First-principles data

Within scalar-relativistic r2SCAN, the S + Ca system (two neutral atoms in free space) (lowest electronic state found, positive when Ca carries the partial positive charge) is found to have a permanent dipole moment (PDM) at R = 1.6 Å of 3.84 D, a permanent dipole moment (PDM) at R = 1.8 Å of 6.60 D and a permanent dipole moment (PDM) at R = 2 Å of 8.46 D.
CH2C(C)C(C)CHCHCC(a) → CH2C(C)C(C)CHCHC(a) + C(a) on the ruthenium (0001) surface was studied in optB88-vdW//rev-vdW-DF2 (remark: the same calculation in rev-vdW-DF2 missed its lab check), where its energy barrier for the surface reaction from the adsorbed initial state equals 1.00 eV.